DFT results

compound & symmetry & system & functional & remark & combined contribution of all aluminum atoms to the net spin magnetisation [electrons] & combined contribution of all iron atoms to the net spin magnetisation [electrons] & combined contribution of all oxygen atoms to the net spin magnetisation [electrons] \\
\hline
alpha-Al2O3 & R-3c & interstitial Fe, charge -1, spin 1/2, about C1 symmetry & DD-PBE0 on HSE06 geometries & this charge is never the stable one & -0.21 & 1.29 & -0.08 \\